Calculated properties

* cubic Sc₃Yb (Pm3̄m): DFT (r2SCAN) magnetic moment 0.71 μB per atom
* trigonal ZrHgTeO₆ (P312): DFT (r2SCAN) formation energy from the elements -1.73 eV atom⁻¹